Au1 Ca1 In1 Mg1 in C2/m
functional: PET-OMAD-S (machine-learned potential)
enthalpy of formation: -0.55 eV per atom